Simulation summary

VCsAs2Te7(100) surface (space group C2, #5), 5.3 Å thick layer; PBE; γ_surf 0.16 J m⁻²
In2S3 (space group R-3c), (0001) surface, 11.7 Å film; rSCAN (remark: doubtful: it includes the strain energy of another functional's geometry); γ_surf 0.21 J m⁻²
LaAgCoGe2 (space group I-4m2), (100) surface, 8.4 Å film; PBEsol; γ_surf 1.24 J m⁻²
WTaN2(11-20) surface (space group P3m1, #156), 7.6 Å thick layer; PBEsol (remark: doubtful: the reference from which the result counts may be unsound); γ_surf 1.49 J m⁻²
Ta2C (space group R-3m), (11-20) surface, 4.6 Å film; PBEsol; γ_surf 3.50 J m⁻²
BiSeI(010) surface (space group Pnma, #62), 4.2 Å thick layer; PBEsol (remark: doubtful: it includes the strain energy of another functional's geometry); γ_surf 0.24 J m⁻²
HgCd5Se3Te3(010) surface (space group Cm, #8), 13.4 Å thick layer; PBE (remark: doubtful: it includes the strain energy of another functional's geometry); γ_surf 0.19 J m⁻²
MnBe2(10-10) surface (space group P63/mmc, #194), 3.6 Å thick layer; PBEsol (remark: doubtful); γ_surf 3.51 J m⁻²
SnSiO4(100) surface (space group Pmn21, #31), 4.4 Å thick layer; CHGNet 0.3.0 (machine-learned potential); γ_surf 1.15 J m⁻²
Ca2BaF6(10-10) surface (space group P-3m1, #164), 3.5 Å thick layer; PBEsol; γ_surf 0.42 J m⁻²
CoB(100) surface (space group Pnma, #62), 10.2 Å thick layer; PBEsol; γ_surf 3.53 J m⁻²
wurtzite InN (space group P63mc), (10-10) surface, 6.1 Å film; r2SCAN (remark: doubtful: it includes the strain energy of another functional's geometry); γ_surf 1.36 J m⁻²